Formula; Symmetry; Method; Result
ZrZnGe2; P4/nmm, No. 129; DFT-r2SCAN; "C11 216 GPa; C12 68.5 GPa; C13 74.4 GPa; C33 151 GPa; C44 75.4 GPa; C66 94.0 GPa"
Sr3Th2UN6; C2/m, No. 12; DFT-r2SCAN; "N_4d(EF) of Sr in states/(eV·Sr atom) 0.44; N_6d(EF) of Th in states/(eV·Th atom) 0.40; N_5f(EF) of Th in states/(eV·Th atom) 0.059; N_6d(EF) of U in states/(eV·U atom) 0.12; N_5f(EF) of U in states/(eV·U atom) 0.74; N_2p(EF) of N in states/(eV·N atom) 0.023"